compound, symmetry, functional, modulus of rigidity (G) [GPa], Young's modulus [GPa]
Mn2Pd3, I4/mmm, r2SCAN, 63, 166